Computed values

Within HISS, K2ZnSnBi2 [P3m1, no. 156] (remark: without LO-TO splitting) is found to have a highest Γ-point phonon frequency of 183 1/cm.